| Compound | Space group | System | Functional | Remark | ²⁵Mg isotropic hyperfine coupling constant [MHz] | Axial component b of the ²⁵Mg hyperfine tensor (A_∥ = A_iso + 2b) [MHz] |
|---|---|---|---|---|---|---|
| MgO | Fm-3m | Al on Mg's site next to interstitial H, charge +1, spin 1/2, about Cs symmetry, nucleus: Mg with 1 H at 1.87 Å and 6 O at 2.07 to 2.20 Å, 1.87 Å from the atom with the most spin, mean of 2 alike | r²SCAN on HSE06 geometries | this charge is never the stable one; the isotropic part lacks core polarization | 1.73 | -0.71 |